PNO (Cc, no. 9) / HSE06+BSE / exciton binding energy (lowest direct state): 1.685 eV / spectral position of the lowest-energy bright exciton: 5.807 eV / real part of the complex refractive index at 589 nm with excitonic effects: 1.816
FeMnK2C6N6 (Fm-3m, no. 225) / mBEEF / computed band gap: 3.0 eV
AlIrCoTi (P4222, no. 93), in the TiCoNiAl lattice / GGA-PBEsol / density of electronic states g(E) within roughly 0.4 eV on either side of the Fermi level: 0.602 states/eV per atom / spin polarization near EF: 11.51 % / G_VRH: 88.92 GPa / Young's modulus (Voigt–Reuss–Hill average): 241.8 GPa / second-order elastic constant C11: 356.8 GPa / second-order elastic constant C12: 230.9 GPa
NiPdFe (C2/m, no. 12) / GGA-PBEsol / polycrystalline longitudinal sound velocity: 5.582 km/s / polycrystalline transverse sound velocity: 2.806 km/s / Debye temperature from elastic wave velocities: 406.6 K
ZrAl2CaO6 (P4/mmm, no. 123), in the SrAl2ZrO6 lattice / GGA-PBEsol / electron effective mass: 0.61 m0
Rb2NaTa3O9 (P-3m1) / MS2 / computed minimum direct band gap: 2.462 eV
simple cubic barium bismuthate, under an applied pressure of 2 GPa / r²SCAN / a: 4.351 Å / density ρ: 7.946 g/cm^3 / mean nearest-neighbor separation: 2.356 Å / shortest O–neighbor distance in the first coordination shell: 2.176 Å / longest O–neighbour distance in the first coordination sphere: 2.176 Å / volumetric change: -1.574 % [experimental value: BaBiO3 (orthorhombic) at ambient pressure: density = 7.88 g/cm³]
Y6UO12 (R-3) / GGA-PBEsol / volume: 14 A^3/atom
Y4PdAl3 (Pmm2) / r²SCAN / density ρ: 4.646 g/cm^3 / mean nearest-neighbor separation: 2.893 Å / a: 3.856 Å / unit cell dimension b: 4.428 Å / unit cell dimension c: 11.36 Å / average distance from the Pd site to its 9 nearest neighbors: 2.979 Å
bismuth telluride (Bi2Te3) (I41md, no. 109) / r²SCAN (remark: doubtful: it relaxed to a cell whose proportions differ from the given one's by over 8%) / median optical transition energy: 2.599 eV
potassium hexabromostannate (K2SnBr6) (I4/m, no. 87), in the K2GeBr6 lattice / LAK / electron effective mass: 0.48 m0
AlCuRu (Imma, no. 74), uniaxial strain ε = +0.5% along [001] / PET-OMat-S (machine-learned potential) / E_strain: 0.205 meV atom⁻¹ / uniaxial stress (+ tensile, − compressive): 0.981 GPa
ZnHgPbSe3 (P3m1, no. 156) / AM05 / E_form: -0.4 eV per atom
Ag2BaSiS3Se (Cmm2, no. 35) / DFT-LDA / directional harmonic mean hole mass ⟨1/mh*⟩⁻¹: 0.502 m0
rhombohedral cadmium metastannate, uniaxial strain ε = +2.4% along [1-100] / HSE / computed minimum direct band gap: 2.803 eV / E_strain: 4.100 meV atom⁻¹ / uniaxial stress (+ tensile, − compressive): 4.211 GPa [experimental value: unstrained CdSnO3 (ilmenite, R-3): band gap = 3.07 eV]
Co2NiPt2 (R3m) / HSE12 / magnetization M: 1.3 Bohr magnetons per atom